DFT results

Compound & Case & Functional & Remark & Result \\
\hline
amorphous multicomponent oxide with In, Ga and Zn cations in a mole ratio of 3:2:1 & metal with a share of the trapped electrons at interstitial H (charge -1; with two electrons trapped on metals) & HSE06 on r2SCAN geometries & such values missed their lab check; a learned potential made the glass; most sites may ionize in a larger cell; some sites aren't minima in HSE06; some sites include a lasting rearrangement of the glass; most sites are probably less stable than at charge +1 & ⁷¹Ga nuclear quadrupole coupling constant C_Q (mean absolute value, 5 sites with Ga in that position) 19.4 MHz; minimum absolute ⁷¹Ga quadrupolar coupling constant C_Q among 5 sites where that atom is Ga 9.5 MHz; ⁷¹Ga nuclear quadrupole coupling constant C_Q (largest absolute value, 5 sites with Ga in that position) 25.3 MHz; std. dev. (1σ) of abs(C_Q) for ⁷¹Ga over 5 sites where the atom is Ga 6.3 MHz \\
amorphous multicomponent oxide with In, Ga and Zn cations in a mole ratio of 1:2:1 & nearest metal to an H on metal at interstitial H (charge -1) & LAK on r2SCAN geometries & such values missed their lab check; a learned potential made the glass; most sites include a lasting rearrangement of the glass; most sites probably have a lower form & ⁷¹Ga nuclear quadrupole coupling constant C_Q (mean absolute value, 15 sites with Ga in that position) 22.0 MHz; minimum absolute ⁷¹Ga quadrupolar coupling constant C_Q among 15 sites where that atom is Ga 3.8 MHz; ⁷¹Ga nuclear quadrupole coupling constant C_Q (largest absolute value, 15 sites with Ga in that position) 34.4 MHz; std. dev. (1σ) of abs(C_Q) for ⁷¹Ga over 15 sites where the atom is Ga 8.7 MHz; average absolute ⁷¹Ga C_Q of the 7 Ga sites with 3 O bonds and 1 H bonds 21.3 MHz; average absolute ⁷¹Ga C_Q of the 8 Ga sites with 4 O bonds and 1 H bonds 22.6 MHz \\
In-Ga-O in the amorphous phase (In:Ga at. ratio 1:1) & metal with a share of the trapped electrons at an O vacancy holding one H (charge -1; with two electrons trapped on metals) & LAK on r2SCAN geometries & such values missed their lab check; a learned potential made the glass; some sites may ionize in a larger cell; some sites aren't minima in HSE06; some sites include a lasting rearrangement of the glass; most sites are probably less stable than at charge +1 & ⁷¹Ga nuclear quadrupole coupling constant C_Q (mean absolute value, 24 sites with Ga in that position) 24.0 MHz; minimum absolute ⁷¹Ga quadrupolar coupling constant C_Q among 24 sites where that atom is Ga 11.1 MHz; ⁷¹Ga nuclear quadrupole coupling constant C_Q (largest absolute value, 24 sites with Ga in that position) 54.0 MHz; std. dev. (1σ) of abs(C_Q) for ⁷¹Ga over 24 sites where the atom is Ga 9.0 MHz; mean absolute value of the quadrupole coupling C_Q of ⁷¹Ga at the 15 sites bonded to 3 O atoms 24.7 MHz; mean absolute value of the quadrupole coupling C_Q of ⁷¹Ga at the 6 sites bonded to 4 O atoms 19.4 MHz \\
amorphous phase of InGaZnO4 (3 K/ps quench) & metal atom (of those within 4 Å) whose 1s level changes most at an O vacancy (charge +2) & HSE06 on r2SCAN geometries & such values missed their lab check; a learned potential made the glass; some sites aren't minima in HSE06; most sites include a lasting rearrangement of the glass & ⁷¹Ga nuclear quadrupole coupling constant C_Q (mean absolute value, 11 sites with Ga in that position) 40.6 MHz; minimum absolute ⁷¹Ga quadrupolar coupling constant C_Q among 11 sites where that atom is Ga 11.1 MHz; ⁷¹Ga nuclear quadrupole coupling constant C_Q (largest absolute value, 11 sites with Ga in that position) 68.4 MHz; std. dev. (1σ) of abs(C_Q) for ⁷¹Ga over 11 sites where the atom is Ga 21.0 MHz; mean absolute value of the quadrupole coupling C_Q of ⁷¹Ga at the 4 sites bonded to 3 O atoms 65.4 MHz; mean absolute value of the quadrupole coupling C_Q of ⁷¹Ga at the 5 sites bonded to 4 O atoms 25.6 MHz \\